NaMg4Pd5 (space group P4/mmm) | r²SCAN | reflectance (λ = 450 nm) 58 % | reflectance (λ = 550 nm) 64 % | reflectance (λ = 633 nm) 67 % | reflectance (λ = 650 nm) 68 %
Ba2Au6SnSb (space group C2/m) | r²SCAN | reflectance (λ = 450 nm) 54 % | reflectance (λ = 550 nm) 57 % | reflectance (λ = 633 nm) 61 % | reflectance (λ = 650 nm) 62 %
La2Ir3Al (space group R-3m) | r²SCAN | reflectance (λ = 450 nm) 52 % | reflectance (λ = 550 nm) 53 % | reflectance (λ = 633 nm) 55 % | reflectance (λ = 650 nm) 55 %
hafnium vanadium indium carbide (HfVInC) (space group P63mc) | r²SCAN | reflectance (λ = 450 nm) 45 % | reflectance (λ = 550 nm) 53 % | reflectance (λ = 633 nm) 52 % | reflectance (λ = 650 nm) 52 %
intermetallic Rh5PtZn6 (space group Cmmm) | r²SCAN | reflectance (λ = 450 nm) 52 % | reflectance (λ = 550 nm) 51 % | reflectance (λ = 633 nm) 50 % | reflectance (λ = 650 nm) 50 %
platinum tin antimonide (Pt2SnSb3) (space group Pm) | r²SCAN | reflectance (λ = 450 nm) 57 % | reflectance (λ = 550 nm) 53 % | reflectance (λ = 633 nm) 51 % | reflectance (λ = 650 nm) 51 %
PaCuGeO (space group P4/nmm) | r²SCAN | reflectance (λ = 450 nm) 38 % | reflectance (λ = 550 nm) 52 % | reflectance (λ = 633 nm) 59 % | reflectance (λ = 650 nm) 60 %
intermetallic BaIr2Ga3 (space group Cmcm) | r²SCAN | reflectance (λ = 450 nm) 45 % | reflectance (λ = 550 nm) 48 % | reflectance (λ = 633 nm) 53 % | reflectance (λ = 650 nm) 54 %
Y2HfAg (space group P4/mmm) | r²SCAN | reflectance (λ = 450 nm) 47 % | reflectance (λ = 550 nm) 58 % | reflectance (λ = 633 nm) 63 % | reflectance (λ = 650 nm) 63 %
NiPt3 (space group Cmmm) | r²SCAN | reflectance (λ = 450 nm) 69 % | reflectance (λ = 550 nm) 74 % | reflectance (λ = 633 nm) 75 % | reflectance (λ = 650 nm) 75 %
hafnium cobalt silicide (HfCoSi3) (space group Cmmm) | r²SCAN | reflectance (λ = 450 nm) 48 % | reflectance (λ = 550 nm) 49 % | reflectance (λ = 633 nm) 48 % | reflectance (λ = 650 nm) 48 %
intermetallic Rh2PtSn (space group P4/mmm) | r²SCAN | reflectance (λ = 450 nm) 59 % | reflectance (λ = 550 nm) 63 % | reflectance (λ = 633 nm) 62 % | reflectance (λ = 650 nm) 61 %
Ta7Mo (space group C2/m) | r²SCAN | reflectance (λ = 450 nm) 47 % | reflectance (λ = 550 nm) 45 % | reflectance (λ = 633 nm) 48 % | reflectance (λ = 650 nm) 50 %
intermetallic VW4Cr (space group P4/mmm) | r²SCAN | reflectance (λ = 450 nm) 57 % | reflectance (λ = 550 nm) 58 % | reflectance (λ = 633 nm) 58 % | reflectance (λ = 650 nm) 58 %
Sc5NS4 (space group I4/m) | r²SCAN | reflectance (λ = 450 nm) 12 % | reflectance (λ = 550 nm) 33 % | reflectance (λ = 633 nm) 51 % | reflectance (λ = 650 nm) 55 %
intermetallic CuZn7 (space group Fm-3m) | r²SCAN | reflectance (λ = 450 nm) 85 % | reflectance (λ = 550 nm) 88 % | reflectance (λ = 633 nm) 89 % | reflectance (λ = 650 nm) 89 %